DFT results

Q: What does scalar-relativistic CCSD(T) give for the He–Na pair (neutral atoms, isolated) (head-on approach along the lowest potential curve found, at the stated c.m. energy) (remark: not checked against measurements)?
A: The turning-point distance for a collision energy of 1000 eV is 0.1461 angstrom and the turning-point distance for a collision energy of 3000 eV is 0.0699 angstrom.

Task: estimate the scalar-relativistic ωB97M-V result for an isolated pair of neutral Be and V atoms (lowest electronic state found, head-on collision, by centre-of-mass energy) (remark: not checked against measurements).
Answer: turning-point distance for a collision energy of 1000 eV 0.2851 angstrom and turning-point distance for a collision energy of 3000 eV 0.1658 angstrom

Task: estimate the scalar-relativistic LDA result for an isolated pair of neutral Ge and In atoms (lowest electronic state found, head-on collision, by centre-of-mass energy) (remark: not checked against measurements).
Answer: turning-point distance for a collision energy of 1000 eV 0.640 angstrom

Task: estimate the scalar-relativistic Hartree-Fock result for the Ne–Bi pair (neutral atoms, isolated) (head-on approach along the lowest potential curve found, at the stated c.m. energy) (remark: not checked against measurements; lacks spin-orbit coupling, which matters here).
Answer: turning-point distance for a collision energy of 1 eV 2.429 angstrom, turning-point distance for a collision energy of 3 eV 2.033 angstrom, turning-point distance for a collision energy of 10 eV 1.603 angstrom, turning-point distance for a collision energy of 30 eV 1.309 angstrom and turning-point distance for a collision energy of 100 eV 1.030 angstrom